DFT results

formula & symmetry & case & method & remark & result \\
\hline
orthorhombic CuSrSe₂ & #63 & +2.4% biaxial strain in the (001) plane & SevenNet-l3i5 (machine-learned potential) & - & E_strained − E_unstrained 6.008 meV per atom; mean in-plane stress σ∥ (positive = tensile) 1.414 GPa \\
orthorhombic Zn₂PdCu₃Ca & #42 & -1.6% biaxial strain in the (001) plane & SevenNet-0 (machine-learned potential) & - & E_strained − E_unstrained 3.554 meV per atom; mean in-plane stress σ∥ (positive = tensile) -2.366 GPa \\
tetragonal Al₃Ru₂ & #139 & -1.5% biaxial strain in the (001) plane, other dimensions held & PET-OMAD-S (machine-learned potential) & - & E_strained − E_unstrained 8.354 meV per atom; mean in-plane stress σ∥ (positive = tensile) -6.893 GPa \\
zincblende beryllium sulfide & - & +0.75% biaxial strain in the (111) plane & SevenNet-0 (machine-learned potential) & - & E_strained − E_unstrained 1.000 meV per atom; mean in-plane stress σ∥ (positive = tensile) 1.457 GPa \\
Ge2MnTe4 & R-3m & +1.5% biaxial strain in the (0001) plane, other dimensions held & r2SCAN+rVV10 & doubtful & E_strained − E_unstrained 3.738 meV per atom \\
orthorhombic In₃PAs₂ & #44 & +1.6% biaxial strain in the (001) plane & r²SCAN & - & E_strained − E_unstrained 3.516 meV per atom; mean in-plane stress σ∥ (positive = tensile) 1.272 GPa \\
spinel titanium disulfide & - & -2.4% uniaxial strain along [001] & r2SCAN-L & - & E_strained − E_unstrained 2.365 meV per atom; uniaxial stress (+ tensile, − compressive) -1.426 GPa \\
trigonal Ga₂Mg₂S₅ & #164 & +2% biaxial strain in the (0001) plane, other dimensions held & BEEF-vdW & - & E_strained − E_unstrained 6.716 meV per atom; mean in-plane stress σ∥ (positive = tensile) 2.590 GPa \\
trigonal Sn₃Ge₁₂Pb & #156 & -0.5% uniaxial strain along [11-20] & r²SCAN & - & E_strained − E_unstrained 0.175 meV per atom; uniaxial stress (+ tensile, − compressive) -0.400 GPa \\
ferberite (iron tungstate) & - & +1.5% biaxial strain in the (001) plane & MACE-MPA-0 (machine-learned potential) & - & E_strained − E_unstrained 3.126 meV per atom; mean in-plane stress σ∥ (positive = tensile) 2.747 GPa \\
trigonal In₃Pt₂ & #164 & -1% uniaxial strain along [11-20] & SevenNet-0 (machine-learned potential) & - & E_strained − E_unstrained 0.394 meV per atom; uniaxial stress (+ tensile, − compressive) -0.592 GPa \\
Cu2CdSnTe4 & I-42m & +1% uniaxial strain along [110] & PBEsol & - & E_strained − E_unstrained 0.468 meV per atom; uniaxial stress (+ tensile, − compressive) 0.554 GPa \\
orthorhombic HfSrBaS₄ & #65 & +1% biaxial strain in the (001) plane & r2SCAN+SOC & - & E_strained − E_unstrained 1.804 meV per atom; mean in-plane stress σ∥ (positive = tensile) 1.066 GPa \\
hexagonal Al₃AuIn₃Ge₂ & #189 & +2.4% biaxial strain in the (10-10) plane & HSE06 & doubtful & E_strained − E_unstrained 8.312 meV per atom \\
monoclinic PdV₅ & #12 & -2.25% biaxial strain in the (001) plane & MEAM (force field) & doubtful: it relaxed to a cell whose proportions differ from the given one's by over 8% & E_strained − E_unstrained 10.78 meV per atom; mean in-plane stress σ∥ (positive = tensile) -5.567 GPa \\
trigonal Ga₆TeSe₂S₃ & #156 & +1.5% uniaxial strain along [1-100] & BEEF-vdW & doubtful: the cells may differ in a second way, such as a distortion that only some of them made, so their differences needn't come from the stated change & E_strained − E_unstrained 1.075 meV per atom \\
orthorhombic AlIn₂Cd₃ & #65 & -1.2% biaxial strain in the (001) plane & PBEsol & doubtful & E_strained − E_unstrained 2.403 meV per atom \\
orthorhombic Ca₃SiO & #74 & -4.5% biaxial strain in the (010) plane, other dimensions held & GAM & - & E_strained − E_unstrained 45.43 meV per atom; mean in-plane stress σ∥ (positive = tensile) -8.309 GPa \\
rhombohedral CaSrNaKI₆ & #146 & -2% uniaxial strain along [11-20] & SevenNet-l3i5 (machine-learned potential) & - & E_strained − E_unstrained 0.587 meV per atom; uniaxial stress (+ tensile, − compressive) -0.208 GPa \\
rhombohedral TiZr₂S₃Se₃ & #146 & -0.5% uniaxial strain along [11-20] & rev-vdW-DF2 & - & E_strained − E_unstrained 0.216 meV per atom; uniaxial stress (+ tensile, − compressive) -0.575 GPa \\
Ag2HgSiS3Te & Cm & +2% biaxial strain in the (010) plane & PBEsol & - & E_strained − E_unstrained 5.191 meV per atom; mean in-plane stress σ∥ (positive = tensile) 1.792 GPa \\
orthorhombic YFe₂O & #74 & -1% uniaxial strain along [010] & PBEsol & doubtful & E_strained − E_unstrained 1.791 meV per atom \\
rhombohedral Ni₂Co₂Fe & #160 & -0.75% biaxial strain in the (0001) plane & MEAM (force field) & - & E_strained − E_unstrained 1.448 meV per atom; mean in-plane stress σ∥ (positive = tensile) -2.821 GPa \\
hexagonal TlBa₂PCl₂ & #187 & -0.75% uniaxial strain along [1-100] & rev-vdW-DF2 & - & E_strained − E_unstrained 0.187 meV per atom; uniaxial stress (+ tensile, − compressive) -0.234 GPa \\